Calculated properties

When tetragonal Cs₃VO₄ (cesium orthovanadate) in I4̄2m is calculated with DFT (r2SCAN), the computed direct band gap is 3.750 eV. When tetragonal Nb₂Pt in I4/mcm is calculated with HISS+SOC, the average volume per atom is 17.4 Å³ per atom.